gas-phase reaction CH3CH2NCH2 → C2H5 + CH2N by a collision-limit estimate on r2SCAN-D4//PBE0-D3(BJ) with Lindemann falloff (remark: not checked against measurements) -> log10 of an upper bound on the rate constant in s⁻¹ (300 °C, in 100 Pa of N2) -6.3
the gas-phase reaction Cu(P(CH3)3)Cp → Cu(P(CH3)3) + Cp by a collision-limit estimate on PBE0-D3(BJ) with Lindemann falloff (remark: not checked against measurements) -> log10 of an upper bound on the rate constant in s⁻¹ (300 °C, in 100 Pa of N2) -12.1
gas-phase reaction Al(CH3)I2 → Al(CH3)I + I by a collision-limit estimate on PBE0-D3(BJ) with Lindemann falloff (remark: not checked against measurements) -> log10 of an upper bound on the rate constant in s⁻¹ (300 °C, in 100 Pa of N2) -13.8